low-density amorphous InGaZnO4 (5.53 g/cm³), O atom (bonded to 3 In and 1 Ga; 3.44 Å from the defect) at an O vacancy (charge +2; the missing O was bonded to 3 In; nearest metals In at 2.3 Å, In at 2.4 Å, In at 3.0 Å, Ga at 3.5 Å and In at 3.6 Å)
functional: r2SCAN
remark: not checked against measurements; a learned potential made the glass; includes a lasting rearrangement of the glass; without the cell's charged background, about 0.2 eV higher per unit of positive charge; with the core hole its sign may differ
O 1s XPS binding energy shift (initial-state approximation) referenced to the mean of all O sites in the defect-free film: 0.57 eV
initial-state chemical shift of the O 1s XPS binding energy from the same atom's defect-free value: -0.21 eV

amorphous mixed oxide of indium, gallium and zinc in the atomic proportions 2:1:3, O atom (bonded to 2 In and 2 Zn; 2.66 Å from the defect) at an O vacancy (charge +2; the missing O was bonded to 1 In, 1 Ga and 2 Zn; nearest metals Zn at 2.1 Å, Zn at 2.1 Å, In at 2.4 Å, Ga at 2.6 Å and In at 3.0 Å)
functional: r2SCAN
remark: not checked against measurements; a learned potential made the glass; without the cell's charged background, about 0.2 eV higher per unit of positive charge; with the core hole its sign may differ
O 1s XPS binding energy shift (initial-state approximation) referenced to the mean of all O sites in the defect-free film: 0.12 eV
initial-state chemical shift of the O 1s XPS binding energy from the same atom's defect-free value: 0.34 eV

amorphous mixed oxide of indium, gallium and zinc in the atomic proportions 3:1:2, O atom (bonded to 2 In and 1 Ga; to 3 In and 1 Ga without the defect; 2.77 Å from the defect) at an O vacancy (charge 0; the missing O was bonded to 2 In and 1 Ga; nearest metals In at 1.7 Å, In at 1.9 Å, Ga at 2.3 Å, In at 3.3 Å and In at 3.7 Å)
functional: r2SCAN
remark: not checked against measurements; a learned potential made the glass; it may ionize in a larger cell; with the core hole its sign may differ
O 1s XPS binding energy shift (initial-state approximation) referenced to the mean of all O sites in the defect-free film: -0.02 eV
initial-state chemical shift of the O 1s XPS binding energy from the same atom's defect-free value: 0.13 eV

amorphous mixed oxide of indium, gallium and zinc in the atomic proportions 5:1:3, O atom (bonded to 1 In, 1 Ga and 1 Zn; 3.36 Å from the defect) at an O vacancy (charge 0; the missing O was bonded to 2 In, 1 Ga and 1 Zn; nearest metals Ga at 1.8 Å, In at 2.1 Å, In at 2.1 Å, Zn at 2.5 Å and Ga at 3.5 Å)
functional: r2SCAN
remark: not checked against measurements; a learned potential made the glass; with the core hole its sign may differ
O 1s XPS binding energy shift (initial-state approximation) referenced to the mean of all O sites in the defect-free film: -0.22 eV
initial-state chemical shift of the O 1s XPS binding energy from the same atom's defect-free value: -0.24 eV

amorphous mixed oxide of indium, gallium and zinc in the atomic proportions 1:4:1, O atom (bonded to 4 Ga; to 3 Ga without the defect; 2.87 Å from the defect) at interstitial H (charge -1; as H on metal; nearest metals Ga at 1.5 Å, Zn at 1.7 Å, Ga at 2.9 Å, Ga at 3.3 Å and Ga at 3.4 Å)
functional: r2SCAN
remark: not checked against measurements; a learned potential made the glass; usually not the lowest form at this charge; without the cell's charged background, about 0.2 eV higher per unit of positive charge; with the core hole its sign may differ
O 1s XPS binding energy shift (initial-state approximation) referenced to the mean of all O sites in the defect-free film: 0.28 eV
initial-state chemical shift of the O 1s XPS binding energy from the same atom's defect-free value: 0.06 eV

amorphous In-Ga oxide (In:Ga = 3:1), O atom (bonded to 3 In; 2.78 Å from the defect) at an O vacancy holding two H (charge 0; as two H on metals; the missing O was bonded to 3 In; nearest metals In at 1.9 Å, In at 2.1 Å, In at 2.1 Å, In at 3.7 Å and In at 3.7 Å)
functional: r2SCAN
remark: not checked against measurements; a learned potential made the glass; with the core hole its sign may differ
O 1s XPS binding energy shift (initial-state approximation) referenced to the mean of all O sites in the defect-free film: -0.11 eV
initial-state chemical shift of the O 1s XPS binding energy from the same atom's defect-free value: 0.07 eV

a-InZnO (In:Zn = 1:1), O atom (neighbours Zn at 2.07 Å (which has 4 O), In at 2.13 Å (5 O), In at 2.14 Å (5 O), In at 2.14 Å (5 O); 2.26 Å from the defect) at an O vacancy (charge +2; the missing O was bonded to 4 In; nearest metals In at 2.3 Å, In at 2.3 Å, In at 2.3 Å, In at 2.5 Å and In at 3.3 Å)
functional: r2SCAN
remark: not checked against measurements; a learned potential made the glass; the structure isn't a minimum in HSE06; includes a lasting rearrangement of the glass; without the cell's charged background, about 0.2 eV higher per unit of positive charge; with the core hole its sign may differ
O 1s XPS binding energy shift (initial-state approximation) referenced to the mean of all O sites in the defect-free film: 0.53 eV
initial-state chemical shift of the O 1s XPS binding energy from the same atom's defect-free value: 1.04 eV

amorphous mixed oxide of indium, gallium and zinc in the atomic proportions 4:2:3, O atom (bonded to 4 In; 3.34 Å from the defect) at an O vacancy holding one H (charge +1; as H on metal; the missing O was bonded to 2 In and 2 Zn; nearest metals Zn at 1.8 Å, Zn at 1.9 Å, In at 2.0 Å, In at 2.6 Å and In at 3.7 Å)
functional: r2SCAN
remark: not checked against measurements; a learned potential made the glass; without the cell's charged background, about 0.2 eV higher per unit of positive charge; with the core hole its sign may differ
O 1s XPS binding energy shift (initial-state approximation) referenced to the mean of all O sites in the defect-free film: 0.42 eV
initial-state chemical shift of the O 1s XPS binding energy from the same atom's defect-free value: 0.01 eV